Calculated properties

| formula | space group | case | functional | remark | result |
|---|---|---|---|---|---|
| orthorhombic AlGdPdZn2 | Imm2, no. 44 | - | DFT-r2SCAN | without LO-TO splitting | highest-frequency Γ mode without LO–TO splitting 275 cm-1 |
| Al5PBi2Sb2 | Imm2 | - | mTASK | - | directionally averaged hole effective mass (harmonic mean) 0.217 m0 |
| LuPd2Si2 | I4/mmm | - | PBEsol+SOC | - | D(E) averaged from about 0.2 eV below to about 0.2 eV above EF 0.494 states/eV per atom |
| hexagonal CGaW2 | P6_3/mmc, no. 194 | at 4.5 GPa | revTPSS | - | average volume per atom 12.7 Å3/atom |